SrGa4Sn4 in P42/nmc; DFT-r2SCAN; plasma frequency: 3.86 eV; rms Fermi velocity: 6.34 ×10⁵ m/s; resistivity times mean free path: 23.2 ×10⁻¹⁶ Ω m²; lowest plasma frequency: 3.79 eV; highest plasma frequency: 4.01 eV; resistivity times mean free path along best axis: 22.2 ×10⁻¹⁶ Ω m²
Y8ZnSe4S3 in R-3m; DFT-r2SCAN; shear modulus: 45.4 GPa; Young's modulus: 115 GPa; Poisson ratio: 0.26; density: 5.35 g/cm³; hydrostatic bulk modulus: 80.4 GPa; universal anisotropy index: 1.2
La2AgGa7 in P4mm; DFT-r2SCAN; bulk modulus: 76 GPa
RbLiZn3O4 in Cm; DFT-r2SCAN; calculated band gap: 2.3 eV